We ran DFT-PBE on GeSi<sub>5</sub>C<sub>5</sub>Sn (P3m1, no. 156) and found that its density of states within about 0.4 eV of the Fermi level is 0.154 states/eV per atom.